First-principles data

We ran r²SCAN on HSE06 geometries on a substitutional gold dopant (Au_{C}) in cubic diamond (carbon) (charge +2, spin 1/2, about C3v symmetry, nucleus: C with 3 C at 1.48 to 1.51 Å and 1 Au at 1.90 Å, 3.16 Å from the atom with the most spin, mean of 3 alike) (remark: in a test radical the isotropic part was over 25% off the all-electron value) and found that its carbon-13 contact hyperfine coupling is 7.18 MHz and its b(¹³C) (where A∥ = a + 2b) is 5.54 MHz. When the boron–germanium complex (B_{C}–Ge_{Si}) in 4H-silicon carbide (4H polytype, charge 0, spin 1/2, on the hexagonal site of Si and the quasi-cubic site of C, about C1 symmetry, nucleus: C with 4 Si at 1.89 Å, 6.2 Å from the atom with the most spin) is calculated with r²SCAN on HSE06 geometries (remark: in a test radical the isotropic part was over 25% off the all-electron value), the carbon-13 contact hyperfine coupling is 11.4 MHz and the b(¹³C) (where A∥ = a + 2b) is 7.06 MHz.